First-principles data

formula; space group; case; theory; remark; result
alpha-Al2O3; R-3c; Cu on Al's site, charge -2, Cu relaxed off the site; HSE06 (partly with r2SCAN force constants) + T-matrix; "not checked against measurements; the defect's scattering is probably a little low; a charged defect's resonance can depend on the cell's size"; f_res,min from the phonon scattering phase shifts, sharp or broad resonance 2.7 THz
anatase TiO₂(101) covered with 10.3 F per nm²; -; ligand transfer F* + AlCl(CH3)2 → CH3* + AlFCl(CH3), which hands CH3 to a top Ti atom (originally bonded to 4 O and 2 F), lateral cell area of 1.16 nm²; r2SCAN+rVV10; not checked against measurements; "ΔE_rxn (separated reactants → separated products) -0.01 eV; reaction energy before product desorption, relative to the separated reactants -0.82 eV; ΔE_des of the gaseous product 0.82 eV"
amorphous Al2O3 between Mo(110) electrodes with 6.2 more O per nm²; -; "O atom (bonded to 3 Mo at 2.07 to 2.18 Å; 3.3 Å from the defect's centre; 1.3 Å outside the electrode's outer plane) at Ti on Al's site (2.3 Å into the amorphous Al2O3 from the electrode's outer plane) in a stack"; LAK ΔSCF on r2SCAN geometries; "atoms' shifts narrowly missed their lab check; one small model of the interface; the stack has a lower, rebuilt form; includes a wider rearrangement of the stack; atoms move off their sites; the shift's zero is unsure by a few tenths of an eV"; O 1s core-level shift (CLS) referenced to the average binding energy 3 to 5.5 Å from the metal in amorphous Al₂O₃ with the defect absent -1.77 eV
ZrI₃(ads) → ZrI₂(ads) + I(ads) on Al-terminated D023-ZrAl₃(110); -; -; harmonic transition-state theory on rev-vdW-DF2; this method missed its lab check on barriers; "log₁₀ of the forward rate constant kf (s⁻¹) at 200 °C 10.1; log₁₀ of the forward rate constant kf (s⁻¹) at 300 °C 10.4; log₁₀ of the forward rate constant kf (s⁻¹) at 400 °C 10.7; log10 of the reverse rate constant in s⁻¹ at 300 °C, per site at unit coverages 7.9"
the gas-phase dissociative electron attachment e⁻ + PdF(hfac) → PdF + hfac⁻; -; hfac: hexafluoroacetylacetonato; PBE0-D3(BJ)//ωB97X-D3(BJ); not checked against measurements; thermochemical onset at 0 K -1.13 eV
aqueous oxidation of the Si-As bond of SiH2(OH)-AsH2 (a cluster model of arsenic-doped silicon) by H2O2 with HCl; -; 3 extra waters included explicitly, relative to the preassociated etchant at 1 M, multistep oxidation path; ωB97M-V/SMD//B3LYP-D4; "this method missed its lab check; the change with temperature is unreliable"; "ΔG‡(80 °C, largest rise from reactants or any earlier minimum) 98.8 kJ/mol; log10 of the reaction rate per bond in 1/s from the Eyring equation at 80 °C with the preassociated etchant complex at 1 M -1.7"
antipolar orthorhombic Pbca ZrO₂ with 3.12% uncompensated O vacancies on the O sites; -; lattice-matched to the (111) plane of the polar phase at 0% biaxial strain, in its own lowest-energy orientation, Zr₃₂O₆₂ supercell; r²SCAN; not checked against measurements; "shortest edge length of the pseudo-cubic unit cell 5.057 angstrom; second-longest pseudocubic lattice parameter 5.081 angstrom; max(apc, bpc, cpc) 5.275 angstrom"
orthorhombic CaAu₂; Imma; -; LAK; not checked against measurements; "ballistic-limit conductance per cross-sectional area, current crossing the (111) plane 0.491 ×10¹⁵ S/m²; orientation-averaged ballistic conductance per unit area 0.463 ×10¹⁵ S/m²"
Ga-Zn-O in the amorphous phase (Ga:Zn at. ratio 5:1); -; "O atom (bonded to 2 Ga and 1 Zn; 1.67 Å from the defect) at interstitial H (charge -1; as a hydroxyl; nearest metals Ga at 2.4 Å, Ga at 2.6 Å, Zn at 2.6 Å, Ga at 2.7 Å and Zn at 2.9 Å)"; r²SCAN; "not checked against measurements; a learned potential made the glass; metals trap two of the electrons; includes a lasting rearrangement of the glass; without the cell's charged background, about 0.2 eV higher per unit of positive charge; with the core hole its sign may differ"; "initial-state O 1s core-level shift (CLS) from the mean O binding energy in the defect-free film 0.01 eV; initial-state chemical shift of the O 1s XPS binding energy from the same atom's defect-free value 0.44 eV"
amorphous In-Ga-Zn oxide (In:Ga:Zn = 4:1:1); -; "Ga atom (bonded to 5 O; 3.15 Å from the defect) at an O vacancy with one H 2.9 Å away (charge -1; as H on metal; the missing O was bonded to 3 In and 1 Zn; the metals nearest to the vacant site are In at 1.9 Å, In at 2.1 Å, Zn at 2.2 Å, In at 2.2 Å and In at 3.6 Å)"; r²SCAN; "not checked against measurements; a learned potential made the glass; it may ionize in a larger cell; metals trap two of the electrons, and in HSE06 such forms are almost never as stable as charge +1; without the cell's charged background, about 0.2 eV higher per unit of positive charge; with the core hole its sign may differ"; "initial-state Ga 1s core-level shift (CLS) from the mean Ga binding energy in the defect-free film 0.22 eV; initial-state chemical shift of the Ga 1s XPS binding energy from the same atom's defect-free value 0.03 eV"
Si-terminated HfSi(210) slab with SiH₄ adsorbed (bulk axes b < c < a); -; -; detailed balance with unit sticking on r2SCAN+rVV10//rev-vdW-DF2; the same calculation in rev-vdW-DF2 missed its lab check on binding energies; "log10(kd/s⁻¹) for desorption at 200 °C 2.8; log10(kd/s⁻¹) for desorption at 300 °C 5.1; log10(kd/s⁻¹) for desorption at 400 °C 6.7"
adsorbed CHNH → adsorbed CNH + adsorbed H on θ-CuAl₂(101) with Al/Cu termination; -; -; harmonic transition-state theory on r2SCAN+rVV10//rev-vdW-DF2; the same calculation in rev-vdW-DF2 missed its lab check on barriers; "log₁₀ of the forward rate constant kf (s⁻¹) at 200 °C -2.7; log₁₀ of the forward rate constant kf (s⁻¹) at 300 °C 0.1; log₁₀ of the forward rate constant kf (s⁻¹) at 400 °C 2.1; log10 of the reverse rate constant in s⁻¹ at 300 °C, per site at unit coverages 4.2"
surface reaction AlH(CH₃)₂(ads) + Ti(CH₃)Cl₃(ads) → AlH(CH₃)₂Cl(ads) + Ti(CH₃)Cl₂(ads) on Al-terminated Al₃Ti(110); -; -; rev-vdW-DF2; this method missed its lab check; activation barrier from reactants adsorbed at infinite separation 0.50 eV
amorphous Zn2SiO4; -; reaction Zn-O + H2 → Zn-H + H-O of one molecule with one Zn-O bond, at one 3.36 Å bond picked for a low transition state, with the attacked Zn bonded to 3 O, and the leaving O to 1 Si and 2 Zn at angles of 65°, 113° and 139° to the bond; r2SCAN+rVV10; "this method missed its lab check on reaction energies; a learned potential made the glass; other bonds change too; the search is unsure in glasses with a metal; reducing the cations instead may be far more favourable; the attacked bond doesn't fully break; counted from a lower form of the glass"; "Gibbs energy of reaction ΔrG (25 °C, all partial pressures 1 bar) -0.06 eV; Gibbs energy of reaction ΔrG (400 °C, all partial pressures 1 bar) 0.45 eV; Gibbs energy of reaction ΔrG (900 °C, all partial pressures 1 bar) 1.14 eV"
gaseous InMe2(NEtMe); -; name: (ethylmethylamido)dimethylindium; G0W0@ωB97X-D3(BJ)//ωB97X-D3(BJ); not checked against measurements; "ionisation energy of occupied level 8, counted from the highest, degenerate levels grouped 13.9 eV; ionisation energy of occupied level 9, counted from the highest, degenerate levels grouped 14.4 eV; ionisation energy of occupied level 10, counted from the highest, degenerate levels grouped 15.2 eV; ionisation energy of occupied level 11, counted from the highest, degenerate levels grouped 15.9 eV; ionisation energy of occupied level 12, counted from the highest, degenerate levels grouped 18.8 eV; ionisation energy of occupied level 13, counted from the highest, degenerate levels grouped 21.3 eV"
α-cristobalite SiO2(101) with 4.9 single silanols per nm²; -; "reaction O-Si(OEt)3* + H2O2 → O-Si(OEt)2(OOH)* + EtOH (co-reactant's ligand exchange; following O-H* + Si(OEt)4 → O-Si(OEt)3* + EtOH; the grafted Si is bonded to one O of the surface), 1.63 nm² cell"; r2SCAN+rVV10; "this method missed its lab check on barriers; a lower path may exist"; "activation energy Ea measured from the adsorbed state 1.14 eV; energy of the transition state with respect to the infinitely separated reactants 0.39 eV; ΔE‡_rev (adsorbed products → TS) 0.82 eV; effective barrier with desorption included (largest climb from any state to a later one along the reaction path) 1.17 eV"
non-crystalline In–Ga–Zn oxide with [In]:[Ga]:[Zn] = 1:2:1; -; "In atom (neighbours O at 2.09, 2.17, 2.18, 2.19 and 2.25 Å; nearest metal Ga at 3.06 Å; 3.38 Å from the defect) at interstitial H (charge +1; as a hydroxyl; nearest metals Ga at 2.4 Å, Ga at 2.5 Å, In at 2.6 Å, Ga at 2.7 Å and In at 3.0 Å)"; r²SCAN; "such values missed their lab check, which had only other elements; a learned potential made the glass; the sign means little, as η is near 1"; "¹¹⁵In nuclear quadrupole coupling constant (C_Q) -236 MHz; quadrupolar asymmetry parameter ηQ 0.98"
tetragonal HfSiO₄; I4₁/amd; Co dopant on a Hf site, charge -2, spin 3/2, about Cs symmetry, nucleus: Si with 4 O at 1.60 to 1.63 Å, 3.49 Å from the atom with the most spin; HSE; -; "site spin magnetisation (Voronoi-cell integration) 0.003 electrons; s-projected spin magnetization within the atom's PAW sphere 0.001 electrons; p-orbital spin population in the atom's PAW sphere 0.002 electrons; integrated d spin density inside the atomic PAW sphere 0.001 electrons"
gas-phase conversion of MoHCl₄ to MoH₂Cl₃ via protonolysis by H₂ with release of HCl; -; -; transition-state theory with Eckart tunneling on r2SCAN-D4//ωB97X-D3(BJ); "the same calculation in ωB97M-V missed its lab check on rates; a lower saddle may exist"; "log₁₀ of the rate coefficient in cm³ molecule⁻¹ s⁻¹ at 100 °C in the high-pressure limit -24.5; log₁₀ of the rate coefficient in cm³ molecule⁻¹ s⁻¹ at 200 °C in the high-pressure limit -21.8; log₁₀ of the rate coefficient in cm³ molecule⁻¹ s⁻¹ at 300 °C in the high-pressure limit -20.1; log₁₀ of the rate coefficient in cm³ molecule⁻¹ s⁻¹ at 400 °C in the high-pressure limit -18.9"
initially bare Ir(111), after adsorbing 11.8 H per nm²; -; 0.76 nm² cell; rev-vdW-DF2//r2SCAN+rVV10; r2SCAN+rVV10 missed its lab check on level shifts; "electron work function 5.59 eV; work function change relative to the unmodified surface -0.18 eV"
amorphous Ga-Zn oxide (Ga:Zn = 1:2); -; O atom (bonded to 1 Ga and 3 Zn at 1.81 to 2.21 Å), defect-free, quenched sample 4; HSE06 on r2SCAN geometries; "such values missed their lab check; a learned potential made the glass"; ¹⁷O QCC (C_Q) -3.47 MHz
(111)-oriented silicon with its outermost atoms capped 1:1 by CH₃; -; "O atom (in HO2Ru; bonded to Ru, and to 2 Si of the surface) of reacted RuO4 (split into HORu (with H from the slab, on C) and 3 × O (on Si)), 0.87 nm⁻² coverage"; PBEsol ΔSCF on r2SCAN+rVV10 geometries; "its lab check passed, but had no case like this; other products may be lower"; O 1s core ionization energy (relative to the vacuum level of the surface with no adsorbate, calibrated using one experimental peak) 535.88 eV
a free-standing (101) film of 8 cation layers cut from polar orthorhombic (Pca21) HfO2; -; polar axis c, with 1 × (O²⁻ added on the positive face and O²⁻ taken off on the negative face) per 36 Å² cell; HSE06 on r2SCAN+rVV10 geometries; "not checked against measurements; the bare film is only metastable"; ionisation energy change ΔIE from the bare film (bulk band-edge reference, two-face average) -0.73 eV
conversion of [Sb(OH)₆]⁻ by C₄H₆O₆ into [Sb(C₄H₄O₆)(OH)₄]⁻ plus 2 H₂O in aqueous solution; -; ligand, in any protonation state: L-tartrate; ωB97M-V/SMD//B3LYP-D4 with 12 explicit outer waters; not checked against measurements, and ωB97M-V/SMD's mean absolute error on binding constants is 2.5 log units; "decimal logarithm of the equilibrium constant K at 25 °C 8.0; standard reaction Gibbs energy at 25 °C -45.9 kJ/mol"